* Ni13Ga9 (space group C2/m), structure optimized with r2SCAN, axes chosen so that a > c > b: PBEsol + Boltzmann transport with a constant relaxation time (remark: the same calculation in r2SCAN missed its lab check on Hall coefficients for a constant mean free path) low-field ordinary Hall constant at 295 K, averaged over field directions (positive if hole-like) -0.069 ×10⁻¹⁰ m³/C
* AlH2(N(CH3)2) adsorbed on Al-terminated γ-TiAl(110): r2SCAN+rVV10//rev-vdW-DF2 (remark: the same calculation in rev-vdW-DF2 missed its lab check; the slab's lower magnetic state isn't used) adsorption energy E_ads (negative = bound) -2.55 eV, ΔE_f [Al(s), CH4(g), NH3(g), H2(g) reference] 0.20 eV
* gas-phase EI fragmentation pathway OCH3 + e⁻ → CH3 + O⁺ + 2e⁻, parent molecule: methoxy radical: r2SCAN-D4//ωB97X-D3(BJ) (remark: not checked against measurements) thermodynamic threshold energy at 0 K 17.58 eV
* Pd5Al (space group Pnma): optB88-vdW//rev-vdW-DF2 (remark: not checked against measurements; counts from a falsely ferromagnetic state of an element) ΔG_f(200 °C), harmonic approximation -0.460 eV per atom, ΔG_f(300 °C), harmonic approximation -0.460 eV per atom, ΔG_f(400 °C), harmonic approximation -0.459 eV per atom
* a-HfO2 slab with 6.7 surface OH per nm², reaction C6H12BO3* + H* → C6H13BO3 at a full inhibitor layer of pinacolborane (bound by HBpin + H* → BC6H12O2* + H2; 3.3 per nm²), slab cell with a surface area of 1.19 nm²: transition-state theory on r2SCAN+rVV10 (remark: this method missed its lab check on layers' densities and losses; one patch of a glass that a learned potential made) lg(k_des/s⁻¹) for gaseous product desorption, T = 250 °C 4.9
* reaction Ir(C2H4)(Cp)* → Ir(C2H4)* + (Cp)* on Ir(211): optB88-vdW//rev-vdW-DF2 (remark: the same calculation in rev-vdW-DF2 missed its lab check; no saddle, as the path falls straight to the products) E_max(proposed path) − E(adsorbed reactant) 0.06 eV
* otherwise H-covered Si(001)-2×1, band of the antisymmetric Ge-H stretch of GeH3 bonded to Ge (mixed with the antisymmetric Ge-H stretch of GeH3 bonded to Si; 2 modes per cell) at the reacting site after the step Ge2H6(g) → GeH3* + GeH3* (at neighbouring atoms of two dimers in one row (bare Si and bare Ge)), 2.4 nm² cell: PBEsol (remark: not checked against measurements; the product may have lower forms; rough, from few k-points) IR intensity per cell summed over both in-plane directions 480 km/mol
* gas-phase reaction MoOCl4 + B(OH)(OSiH3)2 → Mo(OB(OSiH3)2)(OH)Cl4, second reactant: a molecular model of boron's hydroxyl; surface modeled: silica: transition-state theory with Eckart tunneling on ωB97M-V//ωB97X-D3(BJ) (ωB97X-V for some structures) (remark: not checked against measurements) common logarithm of the high-pressure limiting rate coefficient in cm³ molecule⁻¹ s⁻¹ at 100 °C -33.0, common logarithm of the high-pressure limiting rate coefficient in cm³ molecule⁻¹ s⁻¹ at 200 °C -29.5, common logarithm of the high-pressure limiting rate coefficient in cm³ molecule⁻¹ s⁻¹ at 300 °C -27.1, common logarithm of the high-pressure limiting rate coefficient in cm³ molecule⁻¹ s⁻¹ at 400 °C -25.4